compound & space group & case & theory & remark & isotropic component of the ¹⁷⁷Hf hyperfine tensor [MHz] & axial part (A∥ − A_iso)/2 of the ¹⁷⁷Hf hyperfine tensor [MHz] \\
\hline
monoclinic HfO2 & - & H interstitial adjacent to a Ca dopant on a Hf site, charge 0, spin 1/2, about C1 symmetry, nucleus: Hf with 7 O at 2.05 to 2.28 Å, 2.12 Å from the atom with the most spin & DD-PBE0 on HSE06 geometries & this charge is never the stable one; the isotropic part lacks core polarization & -15.8 & -0.62 \\
ordered Hf0.5Zr0.5O2 & No. 7 & Si dopant on a Hf site adjacent to an Al dopant on a Zr site, polar orthorhombic phase, Hf and Zr in alternate (001) planes, charge 0, spin 1/2, about C1 symmetry, nucleus: Hf with 7 O at 2.00 to 2.74 Å, 2.74 Å from the atom with the most spin & r2SCAN on HSE06 geometries & a lower, rearranged state exists; the isotropic part lacks core polarization & -5.21 & 0.15 \\